Relaxed structures from a DFT study of the reaction As4(g) → As4* (adsorption of a growth species) on clean InSb(110)

They can include metastable forms and reference structures, such as a clean host or a free molecule. Learned potentials proposed many of the starting structures, and made any amorphous part.

A slab (H12In30Sb30), relaxed in r2SCAN+rVV10 with the first 24 atoms held:
72
Lattice="13.8336 0 0 0 13.0424 0 0 0 30" pbc="T T F"
H 0 1.01 6
H 4.611 1.01 6
H 9.222 1.01 6
H 2.306 3.898 6.024
H 6.917 3.898 6.024
H 11.528 3.898 6.024
H 0 7.532 6
H 4.611 7.532 6
H 9.222 7.532 6
H 2.306 10.419 6.024
H 6.917 10.419 6.024
H 11.528 10.419 6.024
In 0 0 7.429
In 4.611 0 7.429
In 9.222 0 7.429
Sb 2.306 4.891 7.429
Sb 6.917 4.891 7.429
Sb 11.528 4.891 7.429
In 0 6.521 7.429
In 4.611 6.521 7.429
In 9.222 6.521 7.429
Sb 2.306 11.412 7.429
Sb 6.917 11.412 7.429
Sb 11.528 11.412 7.429
In 2.306 3.166 9.685
In 6.917 3.166 9.684
In 11.528 3.166 9.685
In 2.306 9.686 9.684
In 6.917 9.686 9.684
In 11.528 9.686 9.684
Sb 0 1.534 9.757
Sb 4.612 1.534 9.757
Sb 9.223 1.534 9.757
Sb 0 8.055 9.757
Sb 4.611 8.055 9.757
Sb 9.222 8.055 9.757
Sb 2.305 4.759 12.032
Sb 6.916 4.759 12.033
Sb 11.527 4.759 12.033
In -0.001 6.401 12.026
In 4.611 6.402 12.027
In 9.222 6.401 12.027
Sb 2.306 11.282 12.031
Sb 6.917 11.281 12.032
Sb 11.528 11.281 12.031
In -0.001 12.923 12.025
In 4.612 12.923 12.026
In 9.222 12.923 12.026
Sb 0 1.547 14.311
Sb 4.611 1.548 14.311
Sb 9.222 1.547 14.311
Sb 0.001 8.069 14.309
Sb 4.612 8.07 14.31
Sb 9.223 8.07 14.31
In 2.305 3.194 14.419
In 6.917 3.194 14.42
In 11.529 3.194 14.421
In 2.307 9.716 14.417
In 6.918 9.716 14.418
In 11.53 9.716 14.418
In 0 5.922 16.1
In 4.611 5.922 16.1
In 9.223 5.923 16.1
In 4.608 12.441 16.1
In 9.22 12.442 16.1
In 13.832 12.441 16.101
Sb 2.306 4.544 16.922
Sb 6.917 4.545 16.922
Sb 11.528 4.545 16.923
Sb 2.304 11.063 16.923
Sb 6.914 11.064 16.922
Sb 11.526 11.064 16.923

A slab (As4H12In30Sb30), relaxed in r2SCAN+rVV10 with the first 24 atoms held:
76
Lattice="13.8336 0 0 0 13.0424 0 0 0 30" pbc="T T F"
H 0 1.01 6
H 4.611 1.01 6
H 9.222 1.01 6
H 2.306 3.898 6.024
H 6.917 3.898 6.024
H 11.528 3.898 6.024
H 0 7.532 6
H 4.611 7.532 6
H 9.222 7.532 6
H 2.306 10.419 6.024
H 6.917 10.419 6.024
H 11.528 10.419 6.024
In 0 0 7.429
In 4.611 0 7.429
In 9.222 0 7.429
Sb 2.306 4.891 7.429
Sb 6.917 4.891 7.429
Sb 11.528 4.891 7.429
In 0 6.521 7.429
In 4.611 6.521 7.429
In 9.222 6.521 7.429
Sb 2.306 11.412 7.429
Sb 6.917 11.412 7.429
Sb 11.528 11.412 7.429
In 2.303 3.164 9.686
In 6.918 3.165 9.686
In 11.527 3.167 9.687
In 2.306 9.685 9.683
In 6.915 9.685 9.684
In 11.528 9.684 9.684
Sb 4.611 1.534 9.757
Sb 9.224 1.532 9.758
Sb 13.831 1.532 9.758
Sb 0 8.054 9.76
Sb 4.611 8.054 9.754
Sb 9.221 8.054 9.76
Sb 2.304 4.76 12.032
Sb 6.917 4.761 12.032
Sb 11.527 4.768 12.032
In 0.002 6.407 12.034
In 4.61 6.398 12.018
In 9.219 6.406 12.033
Sb 2.304 11.278 12.032
Sb 6.917 11.278 12.032
Sb 11.527 11.269 12.038
In 4.61 12.92 12.023
In 9.225 12.916 12.023
In 13.83 12.916 12.023
Sb 0.002 1.558 14.295
Sb 4.61 1.556 14.301
Sb 9.219 1.555 14.296
Sb 0.007 8.062 14.333
Sb 4.61 8.058 14.293
Sb 9.213 8.061 14.332
In 2.308 3.206 14.425
In 6.914 3.204 14.422
In 11.527 3.194 14.411
In 2.316 9.711 14.417
In 6.904 9.71 14.417
In 11.527 9.7 14.428
In 0.008 5.904 16.118
In 9.213 5.903 16.117
In 4.61 12.456 16.093
In 9.232 12.454 16.083
In 13.817 12.456 16.081
In 4.609 6.043 16.238
Sb 2.318 4.529 16.932
Sb 6.903 4.529 16.928
Sb 11.527 4.53 16.922
Sb 2.296 11.089 16.909
Sb 6.92 11.084 16.911
Sb 11.526 11.07 16.923
As 3.381 7.822 18.639
As 5.858 7.789 18.666
As 4.622 9.228 20.169
As 4.588 6.798 20.485

A slab (As4H12In30Sb30), relaxed in r2SCAN+rVV10 with the first 24 atoms held:
76
Lattice="13.8336 0 0 0 13.0424 0 0 0 30" pbc="T T F"
H 0 1.01 6
H 4.611 1.01 6
H 9.222 1.01 6
H 2.306 3.898 6.024
H 6.917 3.898 6.024
H 11.528 3.898 6.024
H 0 7.532 6
H 4.611 7.532 6
H 9.222 7.532 6
H 2.306 10.419 6.024
H 6.917 10.419 6.024
H 11.528 10.419 6.024
In 0 0 7.429
In 4.611 0 7.429
In 9.222 0 7.429
Sb 2.306 4.891 7.429
Sb 6.917 4.891 7.429
Sb 11.528 4.891 7.429
In 0 6.521 7.429
In 4.611 6.521 7.429
In 9.222 6.521 7.429
Sb 2.306 11.412 7.429
Sb 6.917 11.412 7.429
Sb 11.528 11.412 7.429
In 2.305 3.168 9.689
In 6.916 3.167 9.689
In 11.53 3.165 9.685
In 2.308 9.68 9.68
In 6.919 9.681 9.679
In 11.522 9.685 9.684
Sb 0.002 1.53 9.76
Sb 4.61 1.534 9.755
Sb 9.223 1.535 9.757
Sb 9.221 8.049 9.76
Sb 4.613 8.05 9.763
Sb 13.83 8.058 9.756
Sb 2.3 4.778 12.027
Sb 6.913 4.758 12.04
Sb 11.527 4.766 12.025
In 4.615 6.409 12.045
In 9.217 6.398 12.031
In 13.826 6.414 12.029
Sb 2.308 11.263 12.035
Sb 6.922 11.28 12.023
Sb 11.526 11.273 12.038
In 0.005 12.907 12.021
In 4.607 12.91 12.013
In 9.226 12.924 12.024
Sb 4.604 1.582 14.26
Sb 9.228 1.566 14.297
Sb 13.832 1.551 14.288
Sb 9.226 8.018 14.333
Sb 4.63 8.065 14.346
Sb 13.828 8.062 14.331
In 2.294 3.21 14.408
In 6.921 3.213 14.442
In 11.536 3.211 14.412
In 2.309 9.697 14.425
In 6.946 9.711 14.4
In 11.506 9.692 14.417
In 0 5.91 16.123
In 4.633 5.907 16.135
In 4.512 12.503 16.053
In 9.242 12.473 16.09
In 13.825 12.455 16.079
In 9.227 6.044 16.367
Sb 2.313 4.534 16.924
Sb 11.548 4.507 16.92
Sb 2.279 11.066 16.927
Sb 11.526 11.071 16.915
Sb 6.865 11.178 16.856
Sb 6.919 4.509 16.95
As 8.119 8.411 17.991
As 9.702 6.857 19.303
As 9.613 9.255 19.679
As 7.722 7.823 20.311

A slab (As4H12In30Sb30), relaxed in r2SCAN+rVV10 with the first 24 atoms held:
76
Lattice="13.8336 0 0 0 13.0424 0 0 0 30" pbc="T T F"
H 0 1.01 6
H 4.611 1.01 6
H 9.222 1.01 6
H 2.306 3.898 6.024
H 6.917 3.898 6.024
H 11.528 3.898 6.024
H 0 7.532 6
H 4.611 7.532 6
H 9.222 7.532 6
H 2.306 10.419 6.024
H 6.917 10.419 6.024
H 11.528 10.419 6.024
In 0 0 7.429
In 4.611 0 7.429
In 9.222 0 7.429
Sb 2.306 4.891 7.429
Sb 6.917 4.891 7.429
Sb 11.528 4.891 7.429
In 0 6.521 7.429
In 4.611 6.521 7.429
In 9.222 6.521 7.429
Sb 2.306 11.412 7.429
Sb 6.917 11.412 7.429
Sb 11.528 11.412 7.429
In 2.303 3.165 9.684
In 6.919 3.167 9.689
In 11.53 3.168 9.688
In 2.312 9.685 9.684
In 6.915 9.68 9.678
In 11.527 9.68 9.681
Sb -0.001 1.53 9.76
Sb 4.611 1.536 9.756
Sb 9.225 1.534 9.755
Sb 4.613 8.048 9.76
Sb 9.221 8.05 9.764
Sb 0.004 8.059 9.756
Sb 2.306 4.765 12.026
Sb 6.922 4.758 12.04
Sb 11.535 4.775 12.029
In 0.007 6.413 12.028
In 4.617 6.395 12.028
In 9.221 6.408 12.044
Sb 2.309 11.274 12.038
Sb 6.912 11.282 12.021
Sb 11.527 11.264 12.035
In 4.608 12.926 12.024
In 9.227 12.911 12.012
In 13.83 12.908 12.021
Sb 0.005 1.548 14.291
Sb 4.607 1.567 14.299
Sb 9.228 1.581 14.262
Sb 4.609 8.019 14.328
Sb 0.007 8.063 14.328
Sb 9.205 8.066 14.343
In 2.298 3.212 14.416
In 6.913 3.215 14.443
In 11.541 3.206 14.409
In 2.33 9.693 14.417
In 6.89 9.713 14.398
In 11.525 9.697 14.424
In 9.208 5.907 16.131
In 13.831 5.912 16.118
In 0.012 12.452 16.083
In 4.592 12.472 16.091
In 9.325 12.503 16.056
In 4.606 6.046 16.36
Sb 2.286 4.514 16.923
Sb 6.917 4.518 16.949
Sb 11.524 4.531 16.925
Sb 2.311 11.066 16.917
Sb 11.556 11.063 16.928
Sb 6.97 11.179 16.854
As 5.691 8.428 17.981
As 4.173 6.836 19.319
As 4.225 9.232 19.713
As 6.159 7.833 20.285

A slab (As4H12In30Sb30), relaxed in r2SCAN+rVV10 with the first 24 atoms held:
76
Lattice="13.8336 0 0 0 13.0424 0 0 0 30" pbc="T T F"
H 0 1.01 6
H 4.611 1.01 6
H 9.222 1.01 6
H 2.306 3.898 6.024
H 6.917 3.898 6.024
H 11.528 3.898 6.024
H 0 7.532 6
H 4.611 7.532 6
H 9.222 7.532 6
H 2.306 10.419 6.024
H 6.917 10.419 6.024
H 11.528 10.419 6.024
In 0 0 7.429
In 4.611 0 7.429
In 9.222 0 7.429
Sb 2.306 4.891 7.429
Sb 6.917 4.891 7.429
Sb 11.528 4.891 7.429
In 0 6.521 7.429
In 4.611 6.521 7.429
In 9.222 6.521 7.429
Sb 2.306 11.412 7.429
Sb 6.917 11.412 7.429
Sb 11.528 11.412 7.429
In 2.304 3.167 9.689
In 6.92 3.165 9.685
In 11.527 3.168 9.689
In 2.308 9.68 9.679
In 6.911 9.685 9.684
In 11.53 9.68 9.681
Sb -0.001 1.534 9.755
Sb 4.612 1.536 9.756
Sb 9.225 1.53 9.759
Sb 4.61 8.048 9.76
Sb 0.002 8.05 9.763
Sb 9.219 8.059 9.756
Sb 2.302 4.757 12.04
Sb 6.918 4.765 12.026
Sb 11.523 4.777 12.028
In 0.004 6.409 12.044
In 4.607 6.395 12.029
In 9.217 6.413 12.028
Sb 2.312 11.281 12.022
Sb 6.915 11.274 12.037
Sb 11.53 11.264 12.035
In 4.616 12.926 12.024
In 9.227 12.908 12.02
In 13.83 12.91 12.012
Sb 9.22 1.549 14.291
Sb 4.618 1.567 14.298
Sb 13.829 1.581 14.262
Sb 4.615 8.018 14.33
Sb 0.019 8.066 14.344
Sb 9.217 8.063 14.328
In 2.312 3.214 14.443
In 6.927 3.212 14.415
In 11.516 3.208 14.408
In 2.335 9.712 14.398
In 6.894 9.693 14.416
In 11.532 9.697 14.424
In 0.021 5.907 16.131
In 9.226 5.911 16.118
In 4.633 12.472 16.09
In 9.214 12.453 16.083
In 13.734 12.503 16.055
In 4.619 6.045 16.362
Sb 2.308 4.514 16.949
Sb 6.939 4.512 16.922
Sb 11.536 4.534 16.923
Sb 6.915 11.067 16.915
Sb 11.503 11.063 16.928
Sb 2.255 11.179 16.853
As 3.533 8.427 17.984
As 5.064 6.844 19.318
As 5.007 9.243 19.704
As 3.081 7.841 20.293

A slab (As4H12In30Sb30), relaxed in r2SCAN+rVV10 with the first 24 atoms held:
76
Lattice="13.8336 0 0 0 13.0424 0 0 0 30" pbc="T T F"
H 0 1.01 6
H 4.611 1.01 6
H 9.222 1.01 6
H 2.306 3.898 6.024
H 6.917 3.898 6.024
H 11.528 3.898 6.024
H 0 7.532 6
H 4.611 7.532 6
H 9.222 7.532 6
H 2.306 10.419 6.024
H 6.917 10.419 6.024
H 11.528 10.419 6.024
In 0 0 7.429
In 4.611 0 7.429
In 9.222 0 7.429
Sb 2.306 4.891 7.429
Sb 6.917 4.891 7.429
Sb 11.528 4.891 7.429
In 0 6.521 7.429
In 4.611 6.521 7.429
In 9.222 6.521 7.429
Sb 2.306 11.412 7.429
Sb 6.917 11.412 7.429
Sb 11.528 11.412 7.429
In 2.305 3.167 9.689
In 6.919 3.165 9.685
In 11.527 3.168 9.689
In 2.308 9.681 9.68
In 6.911 9.686 9.684
In 11.531 9.68 9.68
Sb -0.001 1.533 9.755
Sb 4.612 1.535 9.757
Sb 9.224 1.53 9.76
Sb 4.611 8.049 9.76
Sb 0.002 8.05 9.763
Sb 9.219 8.059 9.755
Sb 2.303 4.758 12.04
Sb 6.917 4.766 12.026
Sb 11.523 4.778 12.027
In 0.005 6.409 12.044
In 4.606 6.398 12.03
In 9.216 6.414 12.028
Sb 2.311 11.28 12.025
Sb 6.915 11.273 12.038
Sb 11.531 11.263 12.035
In 4.616 12.924 12.024
In 9.228 12.907 12.02
In 13.831 12.91 12.013
Sb 9.221 1.549 14.289
Sb 4.617 1.565 14.299
Sb 13.828 1.581 14.261
Sb 4.614 8.02 14.332
Sb 0.019 8.065 14.344
Sb 9.217 8.064 14.328
In 2.312 3.212 14.441
In 6.927 3.209 14.412
In 11.517 3.208 14.406
In 2.333 9.713 14.405
In 6.894 9.694 14.419
In 11.532 9.698 14.425
In 0.022 5.906 16.132
In 9.229 5.91 16.115
In 4.626 12.471 16.092
In 9.215 12.454 16.082
In 13.739 12.502 16.054
In 4.62 6.034 16.351
Sb 2.309 4.511 16.949
Sb 6.942 4.509 16.919
Sb 11.536 4.532 16.922
Sb 6.914 11.072 16.916
Sb 11.504 11.066 16.927
Sb 2.253 11.174 16.862
As 3.531 8.39 18.007
As 5.118 6.86 19.315
As 5.042 9.264 19.665
As 3.154 7.843 20.34
